Simulation summary

Ruddlesden-Popper Ba2ZrO4 (I4/mmm), As substituting for O (next to 2 Zr), 1 in 20 / r2SCAN meta-GGA / total spin magnetic moment of the cell 1 μ_B / maximum local spin moment 0.457 μ_B
Ta3As (I-4), (100) surface, 12.9 Å film / r2SCAN meta-GGA / E_vac − EF 3.67 eV
(112̄0)-oriented As2 Na1 Pb2 Rb1 surface (P3m1), thickness t = 4.3 Å / r2SCAN meta-GGA / E_vac − E_VBM 2.97 eV
(101)-oriented F1 P1 Ra1 Zn1 surface (P4/nmm), thickness t = 7.6 Å / SOGGA (remark: doubtful: it includes the strain energy of another functional's geometry) / surface formation energy 0.58 J/m^2